{"compound": "a Ge dangling bond (backed by two Ge and one O) near the interface of GeO2 on Ge(001)", "system": "0.9 Å into the Ge from interface 1, total charge 0, reaction: Ge-H → H in one of that atom's back bonds", "method": "RPBE", "remark": "one path at one site in one model; not checked against measurements", "activation barrier in the forward direction [eV]": 1.10, "activation energy of the reverse reaction [eV]": 0.53, "energy of the final state relative to the initial state [eV]": 0.56}
{"compound": "gaseous AlHBr", "system": "name: bromohydridoaluminium", "method": "ωB97M-V without VV10//ωB97X-D3(BJ)", "remark": "not checked against measurements", "orientationally averaged static electronic polarizability [Å^3]": 8.82}
{"compound": "wurtzite GaN doped with 16.7% In on the cation sites", "system": "unstressed, disorder represented by a single Ga₄₀In₈N₄₈ quasirandom cell", "method": "r2SCAN", "remark": "the same calculation in r2SCAN+rVV10 missed its lab check", "ordinary component of the high-frequency dielectric tensor, E ⊥ c": 5.72, "out-of-plane optical dielectric constant (parallel to c)": 5.90}
{"compound": "ionizing collision of an electron with a free ReO₃F molecule producing ReO₃ + F⁺ + 2e", "method": "PBE0-D3(BJ)//ωB97X-D3(BJ)", "remark": "not checked against measurements", "thermochemical threshold at 0 K [eV]": 22.81}
{"compound": "reaction MoO2Cl2* + Si* → MoO2Cl* + SiCl* on Si-terminated tetragonal MoSi2(112) precovered with 12.1 O per nm²", "system": "A = 1.24 nm²", "method": "r2SCAN+rVV10//rev-vdW-DF2", "remark": "this method puts whole depositions too far uphill; the surface itself rearranges; an adsorbed state may be short-lived; it may split as it lands; the layer rearranges into a higher form than its reference, and a lower one may exist; the layer rearranges into a lower form than its reference; the layer has a lower arrangement that the search missed; may include a further rebuilding of the surface", "ΔE_r (each adsorbed species calculated separately) [eV]": 0.15}
{"compound": "SiCl₃N(CH₃)₂* → N(CH₃)₂* + SiCl₃* on Ni-terminated δ-Ni₂Si(100) (b < a < c)", "method": "rev-vdW-DF2", "remark": "not checked against measurements", "ΔE_r (each adsorbed species calculated separately) [eV]": -0.48}
{"compound": "reaction 1/2 [RhCl(CO)2]2(g) + O2(g) → Rh(s) + 2 CO2(g) + 1/2 Cl2(g)", "method": "ωB97M(2) with measured sublimation enthalpies", "remark": "the same calculation in ωB97M-V missed its lab check", "ΔH_r at 298 K [eV]": -3.72}
{"compound": "Zn substituting for Al at the Σ5 (210)[001] symmetric tilt grain boundary in L1_2-Al₃Sc", "system": "Al-site substitution, d = 2.9 Å from the GB plane, GB area per solute 1.12 nm²", "method": "r2SCAN", "remark": "not checked against measurements", "impurity segregation energy with respect to a substitutional lattice site in bulk Al₃Sc (negative if bound) [eV]": -0.03}
{"compound": "o-HfO₂", "space_group": "#29", "system": "H–H defect pair (Hᵢ–Hᵢ), lowest formation energy configuration for each q", "method": "DD-r2SCAN", "remark": "not checked against measurements", "trap level E_t − E_v (0/-2) [eV]": 4.51, "pressure coefficient of the (0/-2) transition level relative to the valence band maximum [meV/GPa]": 4, "pressure derivative of the (0/-2) level depth below the conduction-band minimum [meV/GPa]": 7}
{"compound": "Cl-covered Si0.75Ge0.25(001)-2×1, strained to the lattice of Si (−1.0%)", "system": "reaction GeH4(g) + Cl* → H* + GeH3Cl(g) (exchange with a surface group; the two bonds swap partners) at a surface Si atom, 2.36 nm² cell", "method": "RPBE//r2SCAN+rVV10", "remark": "not checked against measurements; one random arrangement of the alloy", "energy of adsorption before reaction, with negative values for bound states [eV]": 0.11, "reaction energy after desorption of the gaseous product, relative to the separated reactants [eV]": 0.03, "energy of reaction from isolated reactants to adsorbed products, before any product desorbs [eV]": 1.01, "E_des (product) [eV]": -0.98}
{"compound": "reaction [Co(H₂PO₄)(H₂O)₅]⁺ + H₂PO₄⁻ ⇌ [Co(H₂PO₄)₂(H₂O)₄] + H₂O in water", "system": "ligand, in any protonation state: phosphate", "method": "r2SCAN-D4/SMD//B3LYP-D4 with no outer waters", "remark": "the same calculation in ωB97M-V/SMD missed its lab check; the method's mean absolute error on like measurements is 8.8 log units", "base-10 logarithm of the binding constant K at 25 °C": 8.2}
{"compound": "gas-phase reaction Al(N(CH3)2)2F → Al(N(CH3)2)F + N(CH3)2", "method": "a collision-limit estimate on r2SCAN-D4//PBE0-D3(BJ) with Lindemann falloff", "remark": "not checked against measurements", "log10 of the upper-bound first-order rate constant (s⁻¹) at 300 °C under 100 Pa of N₂": -12.0}
{"compound": "wurtzite AlN", "system": "Si substituting for N, N↑ − N↓ equivalent to 2 μB at q = +3 and 3 μB at q = +2", "method": "HISS", "remark": "one charge is never the lowest (negative U); the spin is unsure; a lower electronic state was found; such values missed their lab check", "Franck–Condon relaxation energy in charge state +3 after a vertical transition from charge state +2 [eV]": 1.81, "Franck–Condon relaxation energy in charge state +2 after a vertical transition from charge state +3 [eV]": 2.44}
{"compound": "cyclo[C(CH(CH₂)₂)CCHC(CH₃)(O)CCH](ads) + O(ads) → cyclo[C(CH(CH)(CH₂))CCHC(CH₃)(O)CCH](ads) + OH(ads) on Ru(10-15)", "method": "harmonic transition-state theory on optB88-vdW//rev-vdW-DF2", "remark": "the same calculation in rev-vdW-DF2 missed its lab check on barriers", "log10 k_fwd (s⁻¹ per site, unit coverages) at 200 °C": -2.2, "log10 k_fwd (s⁻¹ per site, unit coverages) at 300 °C": 0.5, "log10 k_fwd (s⁻¹ per site, unit coverages) at 400 °C": 2.4, "log10 k_b (s⁻¹ per site, unit coverages) at 300 °C": 0.5}
{"compound": "4H-SiC(0001) surface with each outermost Si atom capped by a single H", "system": "reaction Si-H* + HfCl4 → Si-HfCl3* + HCl, lateral cell area 0.98 nm², under 10 Pa of gas", "method": "transition-state theory on r2SCAN+rVV10", "remark": "this method missed its lab check on sticking probabilities; on the hexagonally stacked one of this polytype's two terraces; with estimated vibrations", "log10(net TOF / s⁻¹) at 150 °C, without competing reactions": -31.1, "log10(net TOF / s⁻¹) at 250 °C, without competing reactions": -25.2, "log10(net TOF / s⁻¹) at 350 °C, without competing reactions": -21.2, "log10(net TOF / s⁻¹) at 450 °C, without competing reactions": -18.3}
{"compound": "antiparallel bilayer of HfSe2 on GaSe with its upper layer shifted 5/12 of the cell's long diagonal from AbbA AcB stacking", "system": "sites lettered from the bottom, anions in capitals, strained to a common lattice, AbbA BaC is at 1/3", "method": "r2SCAN+rVV10", "remark": "not checked against measurements", "E − E(AbbA BaC) [meV per unit cell]": 5.54, "spacing of the atomic planes bounding the van der Waals gap [angstrom]": 3.327, "Δφ (electrostatic potential in vacuum, above minus below) [mV]": -21.3}
{"compound": "Ta₂N", "space_group": "#164", "method": "RPBE", "remark": "not checked against measurements", "(ρ₀λ)_a, constant mean free path [×10⁻¹⁶ Ω m²]": 11.8, "ρ₀λ product along c (constant mean free path approximation) [×10⁻¹⁶ Ω m²]": 8.05, "direction-averaged ρ₀λ product (constant mean free path approximation) [×10⁻¹⁶ Ω m²]": 10.2}
{"compound": "1T-SnS₂-monolayer-supported Cu2 cluster", "system": "most stable cluster geometry obtained, surface reaction not included", "method": "rev-vdW-DF2", "remark": "the same calculation in r2SCAN+rVV10 missed its lab check; a much lower form may have been missed; the flat form isn't level", "binding energy per atom relative to isolated adatoms (positive = bound) [eV]": -0.18, "single-atom removal energy, referenced to an isolated adatom on the surface [eV]": -0.36, "formation energy per atom relative to the bulk metal [eV]": 0.84, "per-atom atomization energy of the supported cluster, to free atoms and the bare surface [eV]": 2.75}
{"compound": "single H atom adsorbed on clean TiN(100)", "method": "rev-vdW-DF2", "remark": "the same calculation in r2SCAN+rVV10 missed its lab check on barriers", "lowest-barrier direction's hop activation energy [eV]": 0.487}
{"compound": "SiO₂(101) surface (α-cristobalite) bearing 4.9 OH/nm² as single silanols", "system": "reaction O-MoCl3(OH)* + H2O → O-MoCl2(OH)2* + HCl (co-reactant's ligand exchange; following O-H* + MoCl5 → O-MoCl4* + HCl and then O-MoCl4* + H2O → O-MoCl3(OH)* + HCl; the grafted Mo is bonded to one O of the surface), surface supercell of 1.63 nm²", "method": "RPBE//r2SCAN+rVV10", "remark": "r2SCAN+rVV10 missed its lab check on barriers", "activation energy with respect to the adsorbed reactant [eV]": 0.76, "E_TS − E(separated reactants) [eV]": 0.28, "reverse reaction barrier relative to the adsorbed product state [eV]": 0.31, "effective energy barrier including the desorption step (largest climb from any state to any later state) [eV]": 0.76}
{"compound": "pristine copper (111) substrate", "system": "C atom (bonded to 3 H and C; one of 2 alike) of intact adsorbed iPrOH, coverage 1.14 × 10¹⁴ cm⁻²", "method": "r2SCAN on r2SCAN+rVV10 geometries", "Bader effective charge of carbon in the ground state [e]": 0.04, "highest minus lowest initial-state C 1s core-level shift (CLS) among like atoms [eV]": 0.24}
{"compound": "MgO", "space_group": "#225", "system": "H–vacancy defect pair (Hᵢ–V_Mg), charge 0, spin 1/2, about C4v symmetry, nucleus: H with 1 O at 0.98 Å, part of the defect, 3.13 Å from the atom with the most spin", "method": "HSE06", "remark": "HSE06, which gave the structure, may spread the hole too far", "¹H A-tensor principal component of least magnitude [MHz]": -2.03, "¹H principal hyperfine coupling constant (intermediate in magnitude) [MHz]": -2.03, "strongest principal component of the ¹H hyperfine interaction [MHz]": 4.20}
{"compound": "TiCpCl adsorbed on Si-terminated C49-TiSi2(021) (axes a < c < b)", "method": "rev-vdW-DF2", "remark": "this method missed its lab check; the surface itself rearranges", "ΔE_f [Ti(s), CH₄(g), HCl(g), H₂(g) reference] [eV]": 1.60}
{"compound": "amorphous Al2O3 with 7.2 OH per nm²", "system": "reaction O-H* + HfCl4 → O-HfCl3* + HCl at a full inhibitor layer of (dimethylamino)trimethylsilane (bound by SiMe3(NMe2) + H* → SiC3H9* + C2H7N; 2.7 per nm²), less one molecule per cell,, 1.11 nm² cell, gas at 10 Pa", "method": "transition-state theory on HSE06-D3(BJ)//r2SCAN+rVV10", "remark": "not checked against measurements; one patch of a glass that a learned potential made; the slab has a lower form; with estimated vibrations", "log10(net TOF / s⁻¹) at 150 °C, without competing reactions": 1.6, "log10(net TOF / s⁻¹) at 250 °C, without competing reactions": 3.6, "log10(net TOF / s⁻¹) at 350 °C, without competing reactions": 4.0}
{"compound": "the gas-phase oxidative addition Ir(C2H4)(acac) + HCl → IrH(C2H4)(acac)Cl", "system": "acac: acetylacetonate", "method": "ωB97X-D3(BJ)", "internuclear distance R(Cl-H) of the ruptured bond in the reaction product [angstrom]": 2.88, "Mayer's bond order for the ruptured chlorine-hydrogen bond in the reaction product": 0.00, "interatomic distance R(Ir-Cl) of the newly created bond in the product [angstrom]": 2.29, "Mayer bond order of the new Ir-Cl bond in the product": 0.87, "interatomic distance R(Ir-H) of the newly created bond in the product [angstrom]": 1.52, "Mayer bond order of the new Ir-H bond in the product": 0.96}
{"compound": "amorphous In-Zn-O with In:Zn = 1:2", "system": "O atom (of those within 4 Å) whose 1s level changes most at an O vacancy holding one H (charge +1)", "method": "LAK on r2SCAN geometries", "remark": "such values missed their lab check; a learned potential made the glass; some sites include a lasting rearrangement of the glass", "mean magnitude of the ¹⁷O quadrupolar coupling constant C_Q over 6 sites [MHz]": 3.81, "minimum magnitude of the ¹⁷O quadrupolar coupling constant C_Q over 6 sites [MHz]": 1.82, "maximum magnitude of the ¹⁷O quadrupolar coupling constant C_Q over 6 sites [MHz]": 5.23, "spread (1 s.d.) in the absolute value of the nuclear quadrupole coupling constant C_Q of ¹⁷O among 6 sites [MHz]": 1.54}
{"compound": "the gas-phase reaction GeH3(nPr) → GeH2 + C3H8", "method": "transition-state theory on PBE0-D3(BJ)", "remark": "not checked against measurements", "log10 of the high-pressure-limit unimolecular rate constant k∞ in s⁻¹ at 200 °C": -12.7, "log10 of the high-pressure-limit unimolecular rate constant k∞ in s⁻¹ at 300 °C": -8.1, "log10 of the high-pressure-limit unimolecular rate constant k∞ in s⁻¹ at 400 °C": -4.8}
{"compound": "gas-phase electron-impact dissociative ionization GeH₂(OH)₂ + e⁻ → OH⁺ + GeH₂(OH) + 2e⁻", "method": "B2GP-PLYP-D3(BJ)//ωB97X-D3(BJ)", "remark": "not checked against measurements", "thermochemical threshold at 0 K [eV]": 17.40}
{"compound": "the gas-phase ion-pair formation e⁻ + ZrMeCl → ZrCl⁺ + CH3⁻ + e⁻", "method": "PBE0-D3(BJ)//ωB97X-D3(BJ)", "remark": "not checked against measurements; a ground state's spin is unsure", "thermochemical threshold at 0 K [eV]": 9.73}
{"compound": "H_O (one H on an O site) in amorphous In-Ga-Zn oxide with In:Ga:Zn = 1:1:4", "system": "18 potential electron traps sampled, Fermi level at the conduction band bottom", "method": "DD-PBE0", "remark": "a learned potential made the glass; not checked against measurements", "fraction of sites with thermodynamically stable charge state +1 [%]": 94, "fraction of sites with thermodynamically stable charge state -1 [%]": 6}
{"compound": "Cl substituting for Si at the coincidence interface of C54 TiSi2(001) with two sheets of graphene", "system": "one solute atom per 0.59 nm², matched at 1:4 surface cells, rotated by 0.1°, graphene strained by -2.8% and -3.4%, with a the shortest axis and c the longest", "method": "r2SCAN+rVV10", "remark": "the same calculation in r2SCAN missed its lab check; an idealized interface, with no sites tried inside the graphene", "free-surface minus interface segregation energy per solute atom (Rice-Wang, negative = embrittling), with the solute on the TiSi₂ fracture surface [eV]": -0.95, "change in work of separation per unit area, solute on the TiSi₂ fracture surface [J/m²]": -0.26}
{"compound": "aqueous cleavage of the Ge-Si bond of GeH-Si at a corner of a ten-atom cage cut from silicon and capped with H, as on a (111) face, with Si elsewhere (a cluster model of SiGe) by F⁻", "system": "3 additional explicit water molecules, 1 M etchant, direct pathway without adduct formation", "method": "ωB97M-V/C-PCM//B3LYP-D4", "remark": "this method missed its lab check; ωB97M-V's barriers for Ge and SiGe are far above those from measured etch rates", "Gibbs free energy barrier at 25 °C (largest rise from the reactants or any preceding minimum) [kJ mol⁻¹]": 166.8, "log10 k (Eyring, per bond, k in s⁻¹, 25 °C, 1 M etchant)": -16.4}